Simulation summary

| Compound | Symmetry | Functional | Result |
|---|---|---|---|
| La10Os2Br15 | P-1 | r2SCAN+rVV10 | formation enthalpy -1.8 eV per atom |
| Ba2Zr2Si3O12 | P213 | r2SCAN + spin-orbit coupling | spin-splitting energy ΔE (VB) 6 meV; magnitude of the conduction-band spin splitting 0.00 meV |
| FeRhP6 | C2/m | r2SCAN | ρ 4.65 g/cc |
| HfP2Se6 | R3 | r2SCAN+rVV10 | average Hf Bader charge 2.06 e; average P Bader charge 0.42 e; average Se Bader charge -0.48 e |